Calculated properties

r²SCAN run on Cu3ZnGa2Si5AsP12 (I-4) finished: formation enthalpy = -0.3 eV per atom
GW (G0W0 from r²SCAN) run on Ru2HfSi (Fm-3m, cubic), start: r²SCAN finished: calculated band gap Eg = 0.5 eV